When Y6GaAs2Se3 in C2/m is calculated with v2-sregTM, the density of states within about 0.4 eV of the Fermi energy is 0.300 states/eV per atom.
We ran r2SCAN on the neutral Sc vacancy (VSc) (14-fold site) in Al3N2Sc9 in No. 164 (28-atom cell) and found that its density of states within about 0.4 eV of the Fermi energy is 0.703 states/eV per atom.
When CaP3Rh4 in No. 123 is calculated with rev-vdW-DF2, the density of states within about 0.4 eV of the Fermi energy is 0.383 states/eV per atom.
We ran PBEsol on Al2CoNi in No. 123 and found that its density of states within about 0.4 eV of the Fermi energy is 0.506 states/eV per atom, its spin polarization near the Fermi level is 8.68 %, its maximum atom-resolved spin moment is 0.448 μB, its MCA energy (positive for easy-axis anisotropy) is -0.003 meV/atom, its MAE density (easy axis if positive) is -0.042 MJ/m³ and its element-resolved orbital moment for the most magnetic element is 0.015 μB.
When a substitutional Cr impurity at the Mn site (CrMn) in IrMnRhTa in No. 119 (1 in 8) is calculated with HSE06 (remark: doubtful: it relaxed to a cell whose proportions differ from the given one's by over 8%), the density of states within about 0.4 eV of the Fermi energy is 0.302 states/eV per atom, the spin polarization near the Fermi level is -13.90 %, the net spin magnetisation per cell is 0.260 μB and the maximum atom-resolved spin moment is 4.358 μB.
When Sr2Au4CuSi3 in P-4m2 is calculated with MS0, the density of states within about 0.4 eV of the Fermi energy is 0.344 states/eV per atom.
When Ba3CaSr3 in No. 176 is calculated with SOGGA11, the density of states within about 0.4 eV of the Fermi energy is 1.633 states/eV per atom.
When the neutral S vacancy (VS) (next to 6 Sc) in S3Sc2Zr in No. 194 (36-atom cell) is calculated with r2SCAN, the density of states within about 0.4 eV of the Fermi energy is 0.452 states/eV per atom.
We ran HSE06+D3(BJ) on a substitutional In impurity at the Sn site (InSn) (site 1 of 3) in PtS5Sn3Te3 in No. 8 (1 in 6) and found that its density of states within about 0.4 eV of the Fermi energy is 0.097 states/eV per atom.
We ran r2SCAN-L on a neutral C interstitial (C_i) in C2GeSi3 in No. 31 (24-atom cell) and found that its density of states within about 0.4 eV of the Fermi energy is 0.137 states/eV per atom.
When Co5Fe3 in No. 166 is calculated with BEEF-vdW, the density of states within about 0.4 eV of the Fermi energy is 0.996 states/eV per atom, the spin polarization near the Fermi level is -71.77 % and the maximum atom-resolved spin moment is 2.765 μB.
When AgAu4Mg2Zn in No. 123 is calculated with HSE06, the density of states within about 0.4 eV of the Fermi energy is 0.235 states/eV per atom.
We ran PBEsol on a neutral Se vacancy (next to 6 Ca) in Ca4LaSe5 in I4/mmm (30-atom cell) and found that its density of states within about 0.4 eV of the Fermi energy is 0.268 states/eV per atom.
We ran HSE06 on a substitutional Al impurity at the Si site (AlSi) in Mg3Si2 in No. 127 (1 in 16) and found that its density of states within about 0.4 eV of the Fermi energy is 0.230 states/eV per atom.
When a substitutional Ta impurity at the Hf site (TaHf) in HfN2Zr in No. 187 (8.33% Ta) is calculated with PBEsol, the density of states within about 0.4 eV of the Fermi energy is 0.263 states/eV per atom.
When a substitutional Ga impurity at the Zr site (GaZr) (6-fold site) in hexagonal zirconium(II) oxide (1 in 18) is calculated with HSEsol, the density of states within about 0.4 eV of the Fermi energy is 0.135 states/eV per atom.
When a substitutional La impurity at the Sr site (LaSr) (5-fold site) in Ga5InSr5 in No. 187 (1 in 15) is calculated with PBEsol, the density of states within about 0.4 eV of the Fermi energy is 0.529 states/eV per atom.
When a substitutional Mn impurity at the Nb site (MnNb) in NbPt in No. 123 (1 in 16) is calculated with PBEsol, the density of states within about 0.4 eV of the Fermi energy is 0.646 states/eV per atom, the spin polarization near the Fermi level is 2.23 %, the net spin magnetisation per cell is 2.293 μB and the maximum atom-resolved spin moment is 2.760 μB.
When Al4Cu3InNi2 in No. 8 is calculated with HSE06, the density of states within about 0.4 eV of the Fermi energy is 0.228 states/eV per atom.
We ran PBEsol on Ca4GePt4Si3 in No. 146 and found that its density of states within about 0.4 eV of the Fermi energy is 0.294 states/eV per atom, its G_Hill is 15.88 GPa, its E_Hill is 44.91 GPa, its highest phonon frequency at q = 0 for the cell used in the calculation is 423.3 cm-1, its ΔH_mix relative to CaPtSi (P213) and CaPtGe (P213) is -2.347 meV/atom and its Poisson's ratio (Hill) is 0.414.
We ran HSE06 on GeSi2Ti5 in No. 40 and found that its density of states within about 0.4 eV of the Fermi energy is 0.420 states/eV per atom.
When In3Sr2 in No. 43 is calculated with PBEsol, the density of states within about 0.4 eV of the Fermi energy is 0.566 states/eV per atom.
We ran r2SCAN+D3(BJ)-ATM+SOC on Ge substituting for Ga in ScPtGa in P31m (1 in 9) and found that its density of states within about 0.4 eV of the Fermi energy is 0.489 states/eV per atom.
When a substitutional Al impurity at the Ge site (AlGe) (next to 1 Si and 3 Sn) in Ge2Si5Sn7 in No. 160 (1 in 6) is calculated with GAM, the density of states within about 0.4 eV of the Fermi energy is 0.109 states/eV per atom.
We ran optB88-vdW on a substitutional P impurity at the As site (PAs) in As2MgPd7Te2 in No. 139 (1 in 4) and found that its density of states within about 0.4 eV of the Fermi energy is 0.409 states/eV per atom.
When Pt6Zn2Pb3Sb in Pm is calculated with HSE06, the density of states within about 0.4 eV of the Fermi energy is 0.300 states/eV per atom and the ΔH_mix relative to Pt3ZnSb2 (Cmcm) and Pt3ZnPb2 (Cmcm) is -5.329 meV/atom.
When NWZr in No. 129 is calculated with HSE12, the density of states within about 0.4 eV of the Fermi energy is 0.652 states/eV per atom.
We ran r2SCAN+D3(BJ) on a substitutional La impurity at the Ba site (LaBa) in BaGa4 in No. 139 (1 in 5) and found that its density of states within about 0.4 eV of the Fermi energy is 0.235 states/eV per atom.
When a substitutional Cd impurity at the Sn site (CdSn) (next to 6 In and 6 Sn) in In7Sn5 in No. 25 (1 in 15) is calculated with SG4, the density of states within about 0.4 eV of the Fermi energy is 0.457 states/eV per atom.
When a substitutional As impurity at the S site (AsS) (site 4 of 4) in Pt5S4Se3Te3 in No. 1 (1 in 8) is calculated with HSE06+D3(BJ), the density of states within about 0.4 eV of the Fermi energy is 0.137 states/eV per atom.
We ran r2SCAN on a neutral H interstitial defect (H_i) in AsLa2Te in No. 166 (28-atom cell) and found that its density of states within about 0.4 eV of the Fermi energy is 0.374 states/eV per atom.
When a neutral Pd interstitial (Pd_i) in Ca2Pd3Sb4 in No. 139 (36-atom cell) is calculated with r2SCAN+SOC, the density of states within about 0.4 eV of the Fermi energy is 0.363 states/eV per atom.